{"formula": "breaking of the Si-Ge bond in a cluster model of SiGe, Si(GeH₃)(OH)₂-GeH₃, on reaction with HF₂⁻ in the aqueous phase", "case": "3 further explicit waters, etchant at 1 mol/L, associative path", "xc": "DLPNO-CCSD(T)/CBS//B3LYP-D4 plus ωB97M-V/SMD solvation", "remark": "this method missed its lab check; the change with temperature is unreliable; ωB97M-V's barriers for Ge and SiGe are far above those from measured etch rates", "common logarithm of the transition-state theory (TST) rate per bond per second in 1 molar etchant at 80 °C": 2.4}